Calculated properties

Compound  Symmetry  Case  Method  Result  experiment
orthorhombic ScHfMn2Be2  Imm2  no spin  r2SCAN meta-GGA  volumetric mass density 7.42 g/cm³; cohesion energy 4.07 eV per atom; DOS at EF 0.761 per eV per atom  -
Sr2YIn3Ge2O12  I41/acd  no spin  r2SCAN meta-GGA  volumetric mass density 5.78 g/cm³; cohesion energy 5.28 eV per atom  -
triclinic Mg2Ta2O5  P-1  -  r2SCAN meta-GGA  volumetric mass density 8.05 g/cm³; decomposition energy (negative if stable) 109 meV atom⁻¹; cohesion energy 6.45 eV per atom  -
triclinic ZnSi2Bi2  P1  -  r²SCAN+rVV10  volumetric mass density 7.08 g/cm³; decomposition energy (negative if stable) 69 meV atom⁻¹; cohesion energy 3.21 eV per atom; DOS at EF 0.13 per eV per atom  -
orthorhombic CaMnTiN3  Pnma  -  r²SCAN+rVV10  volumetric mass density 4.73 g/cm³; decomposition energy (negative if stable) -4 meV atom⁻¹; cohesion energy 5.52 eV per atom; DOS at EF 0.10 per eV per atom  -
magnesium scandium selenide spinel  -  -  r²SCAN+rVV10  volumetric mass density 4.14 g/cm³; cohesion energy 4.84 eV per atom  -
triclinic ZrWO5  P-1  -  r²SCAN+rVV10  volumetric mass density 6.96 g/cm³; decomposition energy (negative if stable) 34 meV atom⁻¹; cohesion energy 7.02 eV per atom  -
YSiBO5  P-1  -  r2SCAN meta-GGA  volumetric mass density 4.78 g/cm³; cohesion energy 6.78 eV per atom  -
W9Si5  I4/mcm  -  r2SCAN meta-GGA  volumetric mass density 14.73 g/cm³; cohesion energy 6.84 eV per atom; DOS at EF 0.677 per eV per atom  -
GaGeF7  C2  no spin  r²SCAN+U+rVV10  volumetric mass density 4.64 g/cm³  -
NbNi3P3  Amm2  -  r²SCAN+rVV10  volumetric mass density 6.74 g/cm³; decomposition energy (negative if stable) 39 meV atom⁻¹; cohesion energy 5.26 eV per atom; DOS at EF 0.45 per eV per atom  -
ZnGa2HfS6  P-1  -  r²SCAN+rVV10  volumetric mass density 4.58 g/cm³; decomposition energy (negative if stable) 29 meV atom⁻¹; cohesion energy 4.43 eV per atom  -
hexagonal indium monosulfide  P63/mmc  -  r²SCAN+rVV10  volumetric mass density 4.61 g/cm³; cohesion energy 3.55 eV per atom  InS (orthorhombic, Pnnm): density = 5.2 g/cm³ (298 K)
RbNdTa2O6  P4mm  -  r2SCAN meta-GGA  volumetric mass density 6.82 g/cm³; decomposition energy (negative if stable) 95 meV atom⁻¹; DOS at EF 0.14 per eV per atom  -
Pt2Au2IrO5  P42/mmc  -  r2SCAN meta-GGA  volumetric mass density 13.10 g/cm³; decomposition energy (negative if stable) 392 meV atom⁻¹; cohesion energy 4.14 eV per atom; DOS at EF 0.46 per eV per atom  -
tetragonal CuInGe2P4  I-4  -  r²SCAN+rVV10  volumetric mass density 4.55 g/cm³; decomposition energy (negative if stable) 1 meV atom⁻¹; cohesion energy 3.83 eV per atom  -